Computed values

We ran RPBE ΔSCF on r²SCAN+rVV10 geometries on a surface Rh atom (bonded to H and 9 Rh; level with the adsorbate-free surface's top heavy atom; one of 4 alike) beside reacted H2Se (split into Se (on Rh) and 2 × H (on Rh)) on clean Rh(111) (θ = 1.01 nm⁻²) (remark: its lab check passed, but had no case like this; other products may be lower) and found that its core-level Rh 3d5/2 binding energy (from the Fermi level, calibrated to one measured line) is 306.81 eV and its core-level Rh 3d5/2 binding-energy shift (relative to the substrate's own line) is -0.41 eV.